Simulation summary

| Formula | System | Functional | Remark | Result |
|---|---|---|---|---|
| bare Rh(111) | ordered monolayer of the thiol C2H6S (R-SH → RS* + ½ H2, R = ethyl) | r²SCAN+rVV10 on rev-vdW-DF2 geometries | not checked against measurements; a small difference, which magnifies errors | reaction energy per additional molecule as coverage goes from 4.02 to 4.60 nm⁻² (negative if favourable) -1.9 eV; reaction energy per additional molecule as coverage goes from 4.60 to 5.36 nm⁻² (negative if favourable) -1.5 eV |
| the transition state of the gas-phase ligand exchange RuCl4 + Al(C2H5)3 → Ru(C2H5)Cl3 + Al(C2H5)2Cl | singlet path | ωB97X-V | - | Al···Cl separation in the nascent bond 2.67 angstrom; forming-bond Al-Cl Mayer BO 0.23 |
| gaseous Mg(EtCp)F⁺ | doublet, cation of: (ethylcyclopentadienyl)fluoromagnesium | ωB97X-D3(BJ) | - | shortest Mg–C bond length (central atom to ligand) 2.369 angstrom; longest Mg–C distance from the central atom to a ligand 2.486 angstrom; d(Mg–F) 1.732 angstrom; EtCp-Mg-F angle 166 degrees |
| amorphous oxide with a metal composition of In:Ga:Zn = 2:1:3 | Zn atom (bonded to 4 O; 3.46 Å from the defect) at an O vacancy holding one H (charge +1; as H on metal; the missing O was bonded to 1 In, 1 Ga and 2 Zn; nearest metals Zn at 1.8 Å, Zn at 1.9 Å, In at 2.2 Å, Ga at 2.3 Å and Zn at 3.4 Å) | LAK on r²SCAN geometries | such values missed their lab check; a learned potential made the glass | ⁶⁷Zn NMR quadrupolar coupling parameter C_Q 24.4 MHz |